DFT results

Task: estimate the DFT (r2SCAN) result for an O atom (bonded to 1 In and 2 Ga; 3.91 Å from the defect) at interstitial H (charge -1; as H on metal; nearest metals Ga at 1.5 Å, In at 2.3 Å, Ga at 2.3 Å, Ga at 3.5 Å and Ga at 3.5 Å) in amorphous indium-gallium oxide (1:5 In:Ga) (remark: not checked against measurements; a learned potential made the glass; usually not the lowest form at this charge; includes a lasting rearrangement of the glass; without the cell's charged background, about 0.2 eV higher per unit of positive charge; with the core hole its sign may differ).
Answer: initial-state O 1s core-level binding energy shift relative to the O average in the defect-free film -0.25 eV and initial-state chemical shift of the O 1s XPS binding energy from the same atom's defect-free value -0.56 eV

Q: What does DFT (r2SCAN) give for an O atom (bonded to 1 In, 1 Ga and 1 Zn; 2.52 Å from the defect) at an O vacancy with one H 2.5 Å away (charge -1; as H on metal; the missing O was bonded to 2 In, 1 Ga and 1 Zn; the metals nearest to the vacant site are In at 1.8 Å, In at 1.9 Å, Ga at 2.3 Å, Zn at 2.5 Å and Zn at 3.7 Å) in amorphous phase of In-Ga-Zn-O with 1:3:2 cation stoichiometry (remark: not checked against measurements; a learned potential made the glass; metals trap two of the electrons, and in HSE06 such forms are almost never as stable as charge +1; without the cell's charged background, about 0.2 eV higher per unit of positive charge; with the core hole its sign may differ)?
A: The initial-state O 1s core-level binding energy shift relative to the O average in the defect-free film is -0.51 eV and the initial-state chemical shift of the O 1s XPS binding energy from the same atom's defect-free value is -0.30 eV.

Task: estimate the DFT (r2SCAN) result for an O atom (bonded to 1 In and 2 Ga; 2.66 Å from the defect) at an O vacancy holding two H (charge 0; as two H on metals; the missing O was bonded to 2 In and 1 Ga; nearest metals Ga at 2.0 Å, In at 2.0 Å, In at 2.2 Å, Ga at 3.2 Å and Ga at 3.4 Å) in amorphous phase of In-Ga-Zn-O with 3:2:1 cation stoichiometry (remark: not checked against measurements; a learned potential made the glass; with the core hole its sign may differ).
Answer: initial-state O 1s core-level binding energy shift relative to the O average in the defect-free film 0.48 eV and initial-state chemical shift of the O 1s XPS binding energy from the same atom's defect-free value -0.05 eV

Q: What does DFT (r2SCAN) give for an O atom (bonded to 2 In and 1 Ga; to 2 In, 1 Ga and 1 Zn without the defect; 2.87 Å from the defect) at interstitial H (charge -1; as a hydroxyl; nearest metals Ga at 2.5 Å, In at 2.7 Å, In at 2.8 Å, In at 3.0 Å and Ga at 3.0 Å) in amorphous In-Ga-Zn oxide (In:Ga:Zn = 2:3:1) (remark: not checked against measurements; a learned potential made the glass; it may ionize in a larger cell; metals trap two of the electrons, and in HSE06 such forms are almost never as stable as charge +1; without the cell's charged background, about 0.2 eV higher per unit of positive charge; with the core hole its sign may differ)?
A: The initial-state O 1s core-level binding energy shift relative to the O average in the defect-free film is -0.57 eV and the initial-state chemical shift of the O 1s XPS binding energy from the same atom's defect-free value is -0.76 eV.

Task: estimate the DFT (r2SCAN) result for an O atom (bonded to 1 In, 2 Ga and 1 Zn; 3.58 Å from the defect) at interstitial H (charge -1; as H on metal; nearest metals Ga at 1.6 Å, In at 2.1 Å, Zn at 2.9 Å, Zn at 3.4 Å and Zn at 3.4 Å) in amorphous phase of In-Ga-Zn-O with 1:2:1 cation stoichiometry (remark: not checked against measurements; a learned potential made the glass; usually not the lowest form at this charge; includes a lasting rearrangement of the glass; without the cell's charged background, about 0.2 eV higher per unit of positive charge; with the core hole its sign may differ).
Answer: initial-state O 1s core-level binding energy shift relative to the O average in the defect-free film 0.04 eV and initial-state chemical shift of the O 1s XPS binding energy from the same atom's defect-free value -0.35 eV

Q: What does DFT (r2SCAN) give for an O atom (bonded to 2 Ga and 1 Zn; 3.20 Å from the defect) at an O vacancy (charge 0; the missing O was bonded to 1 Ga and 2 Zn; nearest metals Ga at 1.5 Å, Zn at 1.6 Å, Zn at 2.5 Å, Ga at 3.2 Å and Ga at 3.5 Å) in amorphous gallium-zinc oxide (5:1 Ga:Zn) (remark: not checked against measurements; a learned potential made the glass; with the core hole its sign may differ)?
A: The initial-state O 1s core-level binding energy shift relative to the O average in the defect-free film is -0.53 eV and the initial-state chemical shift of the O 1s XPS binding energy from the same atom's defect-free value is -0.02 eV.

Q: What does DFT (r2SCAN) give for an O atom (bonded to 4 Zn; 2.67 Å from the defect) at an O vacancy (charge +2; the missing O was bonded to 4 Zn; nearest metals Zn at 1.9 Å, Zn at 1.9 Å, Zn at 2.1 Å, Zn at 2.3 Å and Zn at 3.4 Å) in amorphous indium-zinc oxide (1:5 In:Zn) (remark: not checked against measurements; a learned potential made the glass; includes a lasting rearrangement of the glass; without the cell's charged background, about 0.2 eV higher per unit of positive charge; with the core hole its sign may differ)?
A: The initial-state O 1s core-level binding energy shift relative to the O average in the defect-free film is -0.06 eV and the initial-state chemical shift of the O 1s XPS binding energy from the same atom's defect-free value is 0.34 eV.

Q: What does DFT (r2SCAN) give for an O atom (bonded to 1 In, 1 Ga and 2 Zn; 2.86 Å from the defect) at an O vacancy (charge +2; the missing O was bonded to 3 Ga; nearest metals Ga at 1.6 Å, Ga at 2.1 Å, Ga at 2.7 Å, Ga at 2.7 Å and In at 3.2 Å) in amorphous InGaZnO4 (cooled at 3 K/ps) (remark: not checked against measurements; a learned potential made the glass; includes a lasting rearrangement of the glass; without the cell's charged background, about 0.2 eV higher per unit of positive charge; with the core hole its sign may differ)?
A: The initial-state O 1s core-level binding energy shift relative to the O average in the defect-free film is 0.07 eV and the initial-state chemical shift of the O 1s XPS binding energy from the same atom's defect-free value is -0.10 eV.

Task: estimate the DFT (r2SCAN) result for an O atom (bonded to 3 In and 1 Zn; 2.92 Å from the defect) at an O vacancy holding one H (charge +1; as H on metal; the missing O was bonded to 3 In and 1 Zn; nearest metals Zn at 2.0 Å, In at 2.3 Å, In at 2.4 Å, In at 2.8 Å and In at 2.8 Å) in amorphous phase of In-Ga-Zn-O with 5:1:6 cation stoichiometry (remark: not checked against measurements; a learned potential made the glass; without the cell's charged background, about 0.2 eV higher per unit of positive charge; with the core hole its sign may differ).
Answer: initial-state O 1s core-level binding energy shift relative to the O average in the defect-free film 0.18 eV and initial-state chemical shift of the O 1s XPS binding energy from the same atom's defect-free value 0.19 eV

Q: What does DFT (r2SCAN) give for an O atom (bonded to 2 In and 2 Zn; 2.90 Å from the defect) at an O vacancy (charge 0; the missing O was bonded to 1 In and 3 Zn; nearest metals Zn at 1.9 Å, In at 2.2 Å, Zn at 2.3 Å, Zn at 2.3 Å and In at 3.3 Å) in amorphous indium-zinc oxide (2:1 In:Zn) (remark: not checked against measurements; a learned potential made the glass; includes a lasting rearrangement of the glass; with the core hole its sign may differ)?
A: The initial-state O 1s core-level binding energy shift relative to the O average in the defect-free film is -0.30 eV and the initial-state chemical shift of the O 1s XPS binding energy from the same atom's defect-free value is -0.25 eV.

Task: estimate the DFT (r2SCAN) result for an O atom (bonded to 2 In and 1 Ga; 3.40 Å from the defect) at an O vacancy (charge +2; the missing O was bonded to 1 In and 2 Ga; nearest metals Ga at 1.8 Å, In at 1.9 Å, Ga at 2.9 Å, Ga at 3.2 Å and In at 3.7 Å) in amorphous indium-gallium oxide (1:1 In:Ga) (remark: not checked against measurements; a learned potential made the glass; without the cell's charged background, about 0.2 eV higher per unit of positive charge; with the core hole its sign may differ).
Answer: initial-state O 1s core-level binding energy shift relative to the O average in the defect-free film -0.12 eV and initial-state chemical shift of the O 1s XPS binding energy from the same atom's defect-free value -0.18 eV

Task: estimate the DFT (r2SCAN) result for an O atom (bonded to 1 Ga and 2 Zn; 3.61 Å from the defect) at an O vacancy holding two H (charge +2; as one H on metal and a hydroxyl; the missing O was bonded to 4 Zn; nearest metals Zn at 1.8 Å, Zn at 1.9 Å, Zn at 2.1 Å, Zn at 2.4 Å and Zn at 3.4 Å) in amorphous gallium-zinc oxide (1:2 Ga:Zn) (remark: not checked against measurements; a learned potential made the glass; without the cell's charged background, about 0.2 eV higher per unit of positive charge; with the core hole its sign may differ).
Answer: initial-state O 1s core-level binding energy shift relative to the O average in the defect-free film -0.09 eV and initial-state chemical shift of the O 1s XPS binding energy from the same atom's defect-free value 0.04 eV